| Compound | Space group | Functional | Frequency of the strongest IR mode [cm⁻¹] | I_IR of the strongest band [km/mol] | Total IR intensity [km/mol] | Frequency of the highest polar LO mode [cm⁻¹] |
|---|---|---|---|---|---|---|
| BaRuO4 | P21/c | r2SCAN and HSE06 | 754 | 601 | 3140 | 867 |